| compound | case | theory | remark | result |
|---|---|---|---|---|
| BHOH adsorbed on Mo(110) | - | optB88-vdW//rev-vdW-DF2 | the same calculation in rev-vdW-DF2 missed its lab check | energy of formation from BH3(g), H2O(g) and H2(g) -2.86 eV |
| CH3C(C)CHC(C)C adsorbed on Ru(0001) | - | r2SCAN+rVV10//rev-vdW-DF2 | the same calculation in rev-vdW-DF2 missed its lab check | formation energy relative to CH4(g) and H2(g) 7.57 eV |
| homoepitaxial Rh adatom on fcc Rh(311) | bulk-truncated surface | RPBE | not checked against measurements | formation energy referenced to the bulk 0.43 eV |
| substitutional F at the O site in amorphous InGaZnO4 | averaged over 5 sites with the defect anion coordinated by 1 Ga and 1 Zn, EF at the CBM, referenced to ½F2 and ½O2 | HSE06 | a learned potential made the glass; not checked against measurements; some sites trap no further electrons | formation energy in charge state +1 -0.83 eV |
| AlH(CH3)2I adsorbed on the Al-terminated Al3Ta(110) surface | - | rev-vdW-DF2 | this method missed its lab check | formation energy referenced to solid Al and gas-phase CH4, HI and H2 -1.31 eV |
| Co(CH2CHCH2)(CO)2 adsorbed on Al/Co-terminated CoAl(110) | - | RPBE//rev-vdW-DF2 | the same calculation in rev-vdW-DF2 missed its lab check | formation energy referenced to solid Co and gas-phase CH4, H2O and H2 6.28 eV |
| SiH2I adsorbed on a NiSi(111) surface terminated by nickel and silicon and already carrying 1.9 cyclopentadienyl ligands per square nanometer | simulation cell of 1.54 nm² in the surface plane | r2SCAN+rVV10//rev-vdW-DF2 | the same calculation in rev-vdW-DF2 missed its lab check on clean surfaces | energy of formation from SiH4(g), HI(g) and H2(g) -2.03 eV |
| O-O dimer formed by self-trapped holes (peroxide, defect charge +2) in a-Ga2O3 | on atoms within a few Å of an O site at the top of the valence band, originally bonded to Ga at 1.78 Å, Ga at 1.78 Å, Fermi level at the conduction band minimum, against the perfect film | HISS | a learned potential made the glass; not checked against measurements, and a related check on crystals missed; one site in one model | formation energy in charge state +2 6.21 eV |
| RuO(OH) on the Ru/Si-terminated CsCl-type RuSi(110) surface | - | r2SCAN+rVV10//rev-vdW-DF2 | the same calculation in rev-vdW-DF2 missed its lab check | energy of formation from Ru(s), H2O(g) and H2(g) 1.01 eV |
| CH3CC* on the Ni-terminated δ-Ni2Si(100) surface (axes b < a < c) | - | r2SCAN+rVV10//rev-vdW-DF2 | the same calculation in rev-vdW-DF2 missed its lab check | formation energy relative to CH4(g) and H2(g) 3.87 eV |
| Mo(N(CH3)2)3 adsorbed on Si-terminated tetragonal MoSi2(112) precovered with 15.7 Si per nm² | simulation cell of 1.65 nm² in the surface plane | rev-vdW-DF2 | this method missed its lab check on clean surfaces; the surface itself rearranges; an adsorbed state may be short-lived; the search may have missed a lower arrangement of the layer; the layer is metastable | formation energy referenced to solid Mo and gas-phase CH4, NH3 and H2 4.55 eV; change in adsorption energy relative to the clean surface (positive = weaker binding) 1.54 eV |
| Al(CH2CHCH2)I adsorbed on the Al/Ir-terminated IrAl(110) surface | - | rev-vdW-DF2 | this method missed its lab check | formation energy referenced to solid Al and gas-phase CH4, HI and H2 -0.54 eV |
| tmm adsorbed on Mo/N-terminated β-Mo2N(001) | tmm: trimethylenemethane | RPBE//rev-vdW-DF2 | the same calculation in rev-vdW-DF2 missed its lab check; the program warned about an electronic state | formation energy relative to CH4(g) and H2(g) 3.61 eV |
| interstitially incorporated H close to where the HfO2/SiO2 stack meets a strained Si0.5Ge0.5(001) layer pseudomorphic to Si | 3.0 Å into the amorphous SiO2 from interface 2, the first interface of SiO2 with HfO2, bonded to 1 O at charge +1, bonded to 1 Si at charge -1, Fermi level at the VBM of Si0.5Ge0.5, against H2 molecules | HSE06 | one site in one model; not checked against measurements | defect formation energy in charge state -1 0.76 eV |
| CH3CHCH adsorbed on W(110) | - | rev-vdW-DF2 | this method missed its lab check; some starts fell apart, so it may be short-lived | formation energy relative to CH4(g) and H2(g) 1.05 eV |
| BO adsorbed on the Si-terminated Mo3Si(110) surface | - | rev-vdW-DF2 | this method missed its lab check | energy of formation from BH3(g), H2O(g) and H2(g) -1.91 eV |
| CH(O)CH2CHCHCHCHCH2CH ring adsorbed on Cu(111) | - | RPBE//rev-vdW-DF2 | the same calculation in rev-vdW-DF2 missed its lab check | energy of formation from H2O(g), CH4(g) and H2(g) 12.55 eV |
| an O vacancy in amorphous In-Zn oxide (In:Zn = 1:5) | mean over 11 sites with 4 Zn around the O site, Fermi level at the conduction band minimum, against ½O2 | HSE06 | a learned potential made the glass; not checked against measurements | formation energy in charge state +2 2.49 eV |
| hydrogen at an interstitial site near the junction of monoclinic-phase HfO2(001) and amorphous SiO2 | 0.5 Å into the amorphous SiO2 from interface 2, bonded to 1 O at charge +1, bonded to 2 Hf at charge -1, Fermi level at the VBM of monoclinic HfO2, against H2 molecules | HSE06 | one site in one model; the H stays a proton, with its electrons on the stack's own atoms; not checked against measurements | defect formation energy in charge state 0 1.21 eV |
| O vacancy filled by one H in amorphous In-Ga-Zn oxide, In:Ga:Zn atomic ratio 2:3:1 | mean over sites, EF = Ec, versus ½O2 and ½H2 | r²SCAN | a learned potential made the glass; not checked against measurements | formation energy in charge state +1 3.24 eV |
| star-C4 adsorbed on Al-terminated RuAl(100) | star-C4: three bare carbon atoms around a fourth | rev-vdW-DF2 | this method missed its lab check; some starts fell apart, so it may be short-lived | formation energy relative to CH4(g) and H2(g) 10.10 eV |
| CH3CH(CH3)NCHC adsorbed on the Si-terminated CoSi2(111) surface | - | optB88-vdW//rev-vdW-DF2 | the same calculation in rev-vdW-DF2 missed its lab check | energy of formation from CH4(g), NH3(g) and H2(g) 4.40 eV |
| Ti(CH3) adsorbed on the N/Ti-terminated TiN(100) surface | - | r2SCAN+rVV10//rev-vdW-DF2 | the same calculation in rev-vdW-DF2 missed its lab check | energy of formation from Ti(s), CH4(g) and H2(g) 1.74 eV |
| N on O's site in amorphous In-Ga-Zn oxide (In:Ga:Zn = 4:2:3) | at an O site originally bonded to Ga at 1.83 Å, Zn at 2.03 Å, In at 2.18 Å, Fermi level at the conduction band minimum, against ½N2 and ½O2 | HSE06 (relaxed in HSE06) | a learned potential made the glass; not checked against measurements, and a related check on crystals missed; one site in one model | formation energy in charge state 0 4.39 eV; formation energy in charge state -1 3.99 eV |
| In_Al point defect close to the interface of amorphous Al2O3 on amorphous InGaZnO4 | 0.2 Å into the amorphous InGaZnO4 from interface 1, at a site bonded to 5 O, Fermi level at the VBM of amorphous InGaZnO4, against tetragonal In and fcc Al | HSE06 | one site in one model; a hybrid's energy for a metal is a doubtful reference; not checked against measurements | defect formation energy in charge state +2 2.22 eV; defect formation energy in charge state +1 3.92 eV; defect formation energy in charge state 0 4.85 eV |
| Ni(CH2CCH2)Cp adsorbed on Si-terminated NiSi2(111) | - | optB88-vdW//rev-vdW-DF2 | the same calculation in rev-vdW-DF2 missed its lab check | energy of formation from Ni(s), CH4(g) and H2(g) 7.81 eV |
| SiBr2N(CH3)2 adsorbed on Si-terminated C49-TiSi2(021) (axes a < c < b) | - | rev-vdW-DF2 | this method missed its lab check; some starts fell apart, so it may be short-lived | formation energy relative to CH4(g), NH3(g), SiH4(g), HBr(g) and H2(g) -1.40 eV |
| N_O in amorphous In-Ga-Zn-O (In:Ga:Zn = 3:1:2) | fourfold oxygen site, In–O bonds of 2.08, 2.16, 2.20 and 2.28 Å before substitution, εF at the CBM, ½N2 and ½O2 as references | HSE06 | a learned potential made the glass; not checked against measurements, and a related check on crystals missed; one site in one model | formation energy in charge state +1 6.00 eV; formation energy in charge state -1 3.77 eV |
| incoming H atom adsorbed on Ir(111) with 5.8 CO per nm² already on the surface | simulation cell of 1.03 nm² in the surface plane | RPBE//rev-vdW-DF2 | the same calculation in rev-vdW-DF2 missed its lab check on clean surfaces | formation energy with H2(g) as the reference state -0.25 eV; change in adsorption energy relative to the clean surface (positive = weaker binding) 0.13 eV |
| SiH(CH3)2 adsorbed on the Pt(111) surface | - | optB88-vdW//rev-vdW-DF2 | the same calculation in rev-vdW-DF2 missed its lab check; some starts fell apart, so it may be short-lived | energy of formation from CH4(g), SiH4(g) and H2(g) -1.08 eV |
| BC adsorbed on Si-terminated MnP-type RhSi(011) (axes b < a < c) | - | r2SCAN+rVV10//rev-vdW-DF2 | the same calculation in rev-vdW-DF2 missed its lab check | energy of formation from BH3(g), CH4(g) and H2(g) 2.05 eV |
| interstitial-type H defect near the boundary of non-crystalline ZrO2 on non-crystalline SiO2 | amorphous ZrO2 layer, 4.6 Å away from interface 1, bonded to 1 oxygen when the charge is +1 and to 3 zirconium when it is -1, Fermi level at the top of the valence band of amorphous ZrO2, with respect to H2 molecules | HSE06 | one site in one model; the H stays a proton, with its electrons on the stack's own atoms; not checked against measurements | defect formation energy in charge state 0 1.65 eV |